Computed values

[hybrid DFT (HSE06)] Sr4Ga2Al in R-3m: lowest zone-center optical phonon frequency (negative if imaginary) = 67.23 cm^-1
[DFT (r2SCAN)] Be2Zn3SSe4 in R3m: lowest zone-center optical phonon frequency (negative if imaginary) = 44.11 cm^-1, mean electronic dielectric constant ε∞ = 5.850, static refractive index n(0) averaged over directions = 2.419, extraordinary minus ordinary refractive index = 0.015